Computed values

crystal  space group  theory  calculated band gap [eV]
In₄AgCuNi₆  I4/mmm, #139  AM05  0.00
copper molybdate  C2/c, #15  rVV10  0.00